{"formula": "Na21Ba14CaN6", "sg": "C2/m", "xc": "r2SCAN meta-GGA", "states at the Fermi level [per eV per atom]": 0.45}
{"formula": "Co3Ge", "sg": "Cmcm", "xc": "r2SCAN meta-GGA", "bulk modulus [GPa]": 193}
{"formula": "NaCu2AmF8", "sg": "I422", "xc": "r2SCAN meta-GGA", "energy of formation [eV per atom]": -2.77}
{"formula": "Ba2NiPt4Sb3", "sg": "P-4m2", "xc": "r2SCAN meta-GGA", "density [g/cm³]": 10.6}
{"formula": "LiDyO2", "sg": "P21/c", "xc": "r2SCAN meta-GGA", "distance to the next valence band [eV]": 0.00}
{"formula": "MgZrIrPt", "sg": "F-43m", "xc": "r2SCAN meta-GGA", "states at the Fermi level per eV per atom of its element (Zr 4d)": 0.48, "states at the Fermi level per eV per atom of its element (Ir 5d)": 0.50, "states at the Fermi level per eV per atom of its element (Pt 5d)": 0.37}
{"formula": "AuZn15", "sg": "P-6m2", "xc": "r2SCAN meta-GGA", "permittivity at 633 nm (ε1)": -23, "permittivity at 633 nm (ε2)": 48}
{"formula": "Na2CeCrF8", "sg": "P-1", "xc": "r2SCAN+U", "net moment [μB per atom]": 0.33}
{"formula": "V8Mo3", "sg": "C2/m", "xc": "r2SCAN meta-GGA", "unscreened plasma energy of free electrons [eV]": 5.17, "least unscreened plasma energy over polarisations [eV]": 4.92, "lowest plasmon [eV]": 10.91, "plasmonic quality −ε1/ε2 at 633 nm": 0.06, "sunlight absorbed by an opaque piece [%]": 34, "daylight through a 10 nm film [%]": 16}
{"formula": "V3Sb(PO4)6", "sg": "P1", "xc": "r2SCAN meta-GGA", "elastic constant (C24) [GPa]": 5.6, "elastic constant (C25) [GPa]": -5.8, "elastic constant (C26) [GPa]": 3.9, "elastic constant (C34) [GPa]": 0.8, "elastic constant (C35) [GPa]": -4.4, "elastic constant (C36) [GPa]": 0.8}
{"formula": "Cr2WF8", "sg": "P-1", "xc": "r2SCAN+U", "energy of formation [eV per atom]": -2.63}
{"formula": "V2W3Mo2", "sg": "C2/m", "xc": "r2SCAN meta-GGA", "width of hyperbolic range [eV]": 0.00, "mean interband ε2 from 800 to 2500 nm": 39}